| Crystal | Space group | Case | Functional | Result |
|---|---|---|---|---|
| monoclinic CsKCeS3 | C2/c | - | r2SCAN+rVV10 | formation energy -1.73 eV/atom |
| monoclinic CoIr | P2/m | recoil-free γ-ray resonance absorption by iridium-193 | DFT-r2SCAN | mean isomer shift against Ir metal 0.58 mm/s |
| orthorhombic YTi2O5 | Pmmn | - | DFT-HSE06 | sizes of the largest moments within atomic spheres (Ti) 0.46 μB |
| Ge4Te9 | Pca21 | - | r2SCAN+rVV10 | elastic constant (C44) 6.1 GPa; elastic constant (C55) 5.8 GPa; elastic constant (C66) 12.0 GPa |
| monoclinic Y3Pt7Si4 | C2/m | - | DFT-r2SCAN | mean Bader basin volume (Y) 13.7 Å³; mean Bader basin volume (Pt) 21.3 Å³; mean Bader basin volume (Si) 11.9 Å³ |
| ZrNiPdAl | P-3m1 | - | DFT-r2SCAN | permittivity at 633 nm (ε1) 6.7; permittivity at 633 nm (ε2) 12 |
| monoclinic Ca8Ir2Ag | Cm | - | DFT-r2SCAN | plasma frequency 2.16 eV; rms Fermi velocity 3.28 ×10⁵ m/s; resistivity times mean free path 37.1 ×10⁻¹⁶ Ω m²; lowest plasma frequency 1.98 eV; highest plasma frequency 2.46 eV; resistivity times mean free path along best axis 28.1 ×10⁻¹⁶ Ω m² |
| cubic YNi4Au | F-43m | - | DFT-r2SCAN | site moments (Y) -0.07 μB; site moments (Ni) 0.42 μB |